HSE06 predicts that TiFeP (Pnma) has a calculated band gap of 0.00 eV.
HSE06 gives a (110)-oriented surface of Co₃Pt₅ (#123) (9.5 Å thin film) (remark: doubtful: it includes the strain energy of another functional's geometry) a surface energy of 1.94 J/m2.
PBEsol gives Mg₃Pt₂Zr (#26) a density of states within about 0.4 eV of the Fermi level of 0.511 states/eV per atom.
HSE06 predicts that Au₃Pd₄Sn (#139) (remark: doubtful: it includes the strain energy of another functional's geometry) has a formation energy of -0.38 eV/atom.
HSE03 gives a (101)-oriented surface of Br₄F₂Rb₂V (#139) (11.6 Å thin film) a calculated band gap of 2.11 eV.
LDA gives a (112̄0)-oriented surface of Ga₂In₃P₂Sb₃ (#160) (6.5 Å thin film) (remark: doubtful: it includes the strain energy of another functional's geometry) a surface energy of 0.60 J/m2.
r²SCAN+SOC predicts that a (100)-oriented surface of monoclinic hafnium oxide (5.0 Å thin film) has an ionization potential of 7.62 eV.
r²SCAN+rVV10 predicts that C₄GePbSi₁₄ (#1) has a density of states within about 0.4 eV of the Fermi level of 0.048 states/eV per atom.
r²SCAN gives BaCa₃O₁₂Ru₄ (#6) (remark: doubtful: it includes the strain energy of another functional's geometry) an energy of mixing from CaRuO3 and BaRuO3 in the Pnma structure of -12.65 meV/atom.
r²SCAN predicts that the point defect Zn_Ag in AgCCrY₂ (#123) (site fraction 1/6) has a lattice constant a of 5.017 Å, a lattice constant c of 3.892 Å, a mean distance from the doped site to its 22 nearest neighbours of 3.624 Å and a change in volume per atom of -0.158 %.
r²SCAN+SOC gives a (100)-oriented surface of AuCuInPt (#119) (4.0 Å thin film) (remark: doubtful) a density of states within about 0.2 eV of the Fermi level of 0.363 states/eV per atom.
optPBE-vdW predicts that a vanadium substitutional on Ti (site 2 of 5) in HfN₄O₆Ti₅ (#8) (site fraction 1/15) has a net spin moment of the cell of 0.998 μB and a largest spin moment on one atom of 0.753 μB.
PBEsol gives a (001)-cut slab of CuNi (thickness ≈ 12 Å, Ru substituted for the outermost Cu) a density of states within about 0.2 eV of the Fermi level of 1.110 states/eV per atom, a spin polarisation near the Fermi level of -36.04 % and a largest spin moment on one atom of 1.572 μB.
PBEsol gives Al₆Cu₃Ni₂Pt (#99) a density of states within about 0.4 eV of the Fermi level of 0.260 states/eV per atom.
SOGGA gives Rh₄Sc₅Sn (#123) a density of states within about 0.4 eV of the Fermi level of 0.464 states/eV per atom.
r²SCAN gives CCl₂Eu₂N₂ (#12) a largest spin moment on one atom of 6.850 μB.
MACE-MPA-0 (machine-learned potential) gives As₂S₂Se₂Sr (#1) a shear modulus (Hill average) of 8.90 GPa, a Young's modulus (Hill average) of 22.95 GPa, a highest zone-centre vibration of the computed cell of 341.4 cm⁻¹, an energy of mixing from SrAs2S4 and SrAs2Se4 in the P1 structure of -8.578 meV/atom, a Poisson's ratio (Hill average) of 0.289 and a longitudinal speed of sound in a polycrystal of 2.836 km/s.
r²SCAN predicts that the point defect V_Ba⁰ in B₂Ba₂O₆Sr (#12) (supercell of 33 atoms) has a net spin moment of the cell of 2 μB and a largest spin moment on one atom of 0.174 μB.
rVV10 gives a 2D sheet of molybdenum ditelluride (MoTe₂) (#187) (1 ML) a hole mass (harmonic mean over directions) of 0.702 m_e.
PBEsol gives VGaO3 (Cmcm) (remark: not the ground state; without LO-TO splitting) a highest zone-center phonon of 691 cm-1.
PET-MAD-S 1.6 (machine-learned potential) gives Ga₂Os (#70) a volume of 14.1 Å³/atom.
MACE-MPA-0 (machine-learned potential) predicts that the point defect Hᵢ⁰ in aluminum selenide (Al₂Se₃) (#156) (45-atom supercell, Se-rich conditions) (remark: doubtful: it includes the strain energy of another functional's geometry) has a formation energy of 0.23 eV.
r²SCAN gives the point defect Cr_V in Ni₃Se₄V (#215) (site fraction 1/4) a lattice constant a of 5.408 Å and a mean distance from the doped site to its 4 nearest neighbours of 2.319 Å.
PBEsol gives a (100)-oriented surface of Cs₃O₄Re (#121) (6.7 Å thin film) a calculated band gap of 1.16 eV.